Within r2SCAN+rVV10, P63/mmc MoSe2(0001) on P63mc ZnO(0001)B, fit 2 is found to have a work of separation of 0.642 J/m² and a shortest distance across of 2.74 Å.
Within r2SCAN+rVV10, the Ta2O5(100)–Pt3Sn(111) interface (remark: this method failed a lab check: a work of adhesion's change between two substrates) is found to have a work of separation of 1.00 J/m², a work of adhesion (at most twice the metal's surface energy) of 1.00 J/m² and a contact angle of 114 degrees.
Within r2SCAN+rVV10, Fd-3m Si(100) on Fd-3m MgIn2S4(100) is found to have a work of separation of 1.59 J/m², a shortest distance across of 2.16 Å and an interface dipole of -0.318 eV.
Within r2SCAN+rVV10, I4/mmm K2HgO2(001) on F-43m ZnSe(110) is found to have a work of separation of 0.181 J/m², a shortest distance across of 3.28 Å and an interface dipole of -0.458 eV.
cubic AlSb(110) on a cubic CaF2(110) substrate was studied in r2SCAN+rVV10, where its work of separation equals 0.571 J/m², its shortest distance across equals 1.76 Å and its interface dipole equals 1.98 eV.
cubic MgPd(110) on a cubic Ge(110) substrate was studied in r2SCAN+rVV10 (remark: this method failed a lab check: work of separation), where its work of separation equals 2.18 J/m².
Within r2SCAN+rVV10, Fm-3m PbF2(111) on P63/mmc MoTe2(0001) is found to have a work of separation of 0.289 J/m², a shortest distance across of 3.20 Å and an interface dipole of 0.0927 eV.
Within r2SCAN+rVV10, cubic TiN(100) on a cubic NbN(100) substrate is found to have a work of separation of 3.48 J/m², a shortest distance across of 2.12 Å and a contact potential of -0.285 eV.
orthorhombic OsP2(010) on a hexagonal MoTe2(0001) substrate was studied in r2SCAN+rVV10, where its work of separation equals 0.616 J/m², its shortest distance across equals 2.94 Å and its interface dipole equals 0.865 eV.
tetragonal In(110) on a tetragonal ZrSiSe(001) substrate, lattice match 2 was studied in r2SCAN+rVV10, where its work of separation equals 0.519 J/m², its shortest distance across equals 2.92 Å and its contact potential equals -0.971 eV.
Within r2SCAN+rVV10, tetragonal VNi3(101) on a tetragonal CuBSe2(103) substrate (remark: this method failed a lab check: work of separation) is found to have a work of separation of 2.91 J/m².
F-43m AlP(110) on P63/mmc WSe2(0001) was studied in r2SCAN+rVV10, where its work of separation equals 0.241 J/m², its shortest distance across equals 3.43 Å and its interface dipole equals 0.0583 eV.
Within r2SCAN+rVV10, P63/mmc SrAgP(0001) on R-3 ZnGeO3(0001) is found to have a work of separation of 1.28 J/m², a shortest distance across of 2.35 Å and an interface dipole of -0.888 eV.
Within r2SCAN+rVV10, cubic Cu(110) on a monoclinic NbTe2(20-1) substrate, lattice match 2 is found to have a work of separation of 1.34 J/m², a shortest distance across of 2.55 Å and a contact potential of -0.500 eV.
rhombohedral RbLuO2(0001) on a tetragonal CuInSe2(101) substrate was studied in r2SCAN+rVV10, where its work of separation equals 0.402 J/m², its shortest distance across equals 3.49 Å and its interface dipole equals -3.62 eV.
trigonal Mg3Sb2(10-11) on a cubic KCl(100) substrate was studied in r2SCAN+rVV10, where its work of separation equals 0.419 J/m², its shortest distance across equals 2.46 Å and its interface dipole equals 1.26 eV.
Within r2SCAN+rVV10, the SrMoO4(112)–Fe(110) interface (remark: this method failed a lab check: a work of adhesion's change between two substrates) is found to have a work of separation of 1.11 J/m², a work of adhesion (at most twice the metal's surface energy) of 1.11 J/m² and a contact angle of 128 degrees.
Within r2SCAN+rVV10, cubic Mo3Ga(110) on a trigonal GeO2(10-11) substrate (remark: this method failed a lab check: work of separation) is found to have a work of separation of 2.94 J/m².
cubic Nb(110) on a hexagonal BaAgSb(10-10) substrate was studied in r2SCAN+rVV10 (remark: this method failed a lab check: work of separation), where its work of separation equals 1.91 J/m².
tetragonal WSi2(001) on a cubic NiAl(110) substrate was studied in r2SCAN+rVV10, where its work of separation equals 2.98 J/m², its shortest distance across equals 2.22 Å and its contact potential equals -0.303 eV.
Within r2SCAN+rVV10, hexagonal PtSb(10-10) on a cubic Al(100) substrate is found to have a work of separation of 1.97 J/m², a shortest distance across of 2.44 Å and a contact potential of 0.355 eV.
cubic Na(111) on a hexagonal NiSb(10-10) substrate was studied in r2SCAN+rVV10, where its work of separation equals 1.36 J/m², its shortest distance across equals 2.78 Å and its contact potential equals -2.10 eV.
rhombohedral Cr2O3(0001) on a hexagonal CuI(0001)A substrate was studied in r2SCAN+rVV10, where its work of separation equals 0.695 J/m², its shortest distance across equals 2.04 Å and its interface dipole equals -0.937 eV.
Within r2SCAN+rVV10, cubic Mo3Ge(110) on a cubic BeTe(110) substrate (remark: this method failed a lab check: work of separation) is found to have a work of separation of 2.16 J/m².